DFT results

crystal & system & functional & remark & result \\
\hline
otherwise clean Ge(001)-2×1 & reaction PH* → P* + H* (decomposition of an adsorbed fragment; the group's H moves to a surface Ge atom that is two bonds from its site) bridging the two atoms of one dimer (Ge and Ge), 2.56 nm² cell & rev-vdW-DF2//r2SCAN+rVV10 & r2SCAN+rVV10 missed its lab check on barriers; other bonds change too; the surface rearranged as it relaxed & energy barrier 1.06 eV; E$_{a}$,rev 0.44 eV \\
α-cristobalite SiO$_{2}$(101) surface with 4.9 single silanol groups/nm² & reaction O-SnCl3* + NH3 → O-SnCl2(NH2)* + HCl (co-reactant's ligand exchange; following O-H* + SnCl4 → O-SnCl3* + HCl; the grafted Sn is bonded to one O of the surface), simulation box cross-sectional area: 1.63 nm2 & r2SCAN+rVV10 & this method missed its lab check on barriers; a lower path may exist & activation energy from the adsorbed state 1.40 eV; energy of the activated complex with the isolated reactants taken as zero 0.06 eV; back-reaction barrier from the surface-bound products 0.02 eV; overall barrier for reaction and desorption, taken as the largest uphill energy difference from any earlier to any later state 1.90 eV \\
β-Si$_{3}$N$_{4}$(0001) surface with 6.0 NH$_{2}$ groups and 6.0 NH groups per nm² & etch step (*N)2(*NH)SiBr + H2O(g) → (*N)2(*NH)Si(OH) + HBr(g) (H2O replacing Br), simulation box with 1.50 nm² in-plane area & r2SCAN+rVV10 & this method missed its lab check on barriers; the saddle may be that of another motion & activation energy from the adsorbed state 1.51 eV; transition-state energy minus the sum of the isolated reactant energies 0.96 eV; energy barrier for the back reaction from the adsorbed product complex 1.42 eV \\
hydrogen-terminated silicon (111) with one Si-H bond per top-layer atom & etch step (*Si)SiI3 + HF(g) → *SiH + SiI3F(g) (HF breaking the last Si-Si back bond), simulation box with 1.15 nm² in-plane area & RPBE//r2SCAN+rVV10 & r2SCAN+rVV10 missed its lab check on barriers; a lower path may exist & activation energy from the adsorbed state 1.95 eV; transition-state energy minus the sum of the isolated reactant energies 1.90 eV; energy barrier for the back reaction from the adsorbed product complex 3.29 eV \\